We ran r2SCAN on Al3 Ga3 In1 P4 Sb3 (Cm) (-1.5% biaxial strain in the (001) plane) and found that its lowest optical phonon at the zone centre (negative if imaginary) is 36.70 cm⁻¹.
We ran r2SCAN on Ga2 Pt1 Rh1 Ti2 (P-6m2) (+0.8% biaxial strain in the (0001) plane) and found that its lattice constant a is 4.423 Å, its lattice constant c is 5.297 Å, its density is 9.865 g/cm³, its mean distance to the nearest neighbour is 2.562 Å, its shortest distance from Ti to its first shell of neighbours is 2.579 Å and its longest distance from Ti to its first shell of neighbours is 2.893 Å.
We ran PET-MAD-S 1.6 (machine-learned potential) on Al2 As1 Ga2 Sb3 (P3m1) (-1% biaxial strain in the (11-20) plane) and found that its lowest optical phonon at the zone centre (negative if imaginary) is 41.25 cm⁻¹.
We ran PET-MAD-S 1.6+D3(BJ) (machine-learned potential) on Hg4 S1 Se2 Te1 (I-42m) and found that its lowest optical phonon at the zone centre (negative if imaginary) is 18.24 cm⁻¹.
We ran PBEsol on O4 Rb2 Sb1 Tl1 (Imm2) (remark: without LO-TO splitting) and found that its highest zone-center phonon is 718 cm⁻¹.
We ran PBEsol on Ag1 Si1 (P2_1/m) and found that its formation energy is 0.23 eV per atom.
We ran MS-B86bl on Ba2 La1 S3 (P-3m1) and found that its density of states within about 0.2 eV of the Fermi level is 0.336 states/eV per atom.
We ran PET-MAD-S 1.6 (machine-learned potential) on Ge1 Ru1 V1 (P-6m2) and found that its formation energy is -0.23 eV per atom.
When Ir1 Pt1 (P4/nmm) is calculated with PBEsol, the elastic constant C13 is 245.6 GPa, the elastic constant C33 is 471.5 GPa, the elastic constant C44 is 143.8 GPa, the Poisson's ratio (Hill average) is 0.311, the longitudinal speed of sound in a polycrystal is 4.853 km/s and the transverse speed of sound in a polycrystal is 2.540 km/s.
We ran PBEsol on Al1 N2 Ti1 (P4/mmm) and found that its bulk modulus is 274 GPa.
When Ba4 Cl1 H1 N2 (R-3m) (on the lattice of Sr4N2HCl) is calculated with PBEsol, the lowest optical phonon at the zone centre (negative if imaginary) is 15.72 cm⁻¹.
We ran HSEsol on Co2 Mg1 Nb1 (P4/mmm) (on the lattice of MgNbPt2) and found that its lowest optical phonon at the zone centre (negative if imaginary) is 69.45 cm⁻¹.